crystal  symmetry  system  theory  D(E) averaged from about 0.4 eV below to about 0.4 eV above E_F [states/eV per atom]
BaCu2Si  R-3m  -  vdW-DF-cx  0.441
Zr4ZnGa  I422  neutral gallium-on-zirconium antisite, cell size N_atoms = 24  DFT (PBEsol)  0.965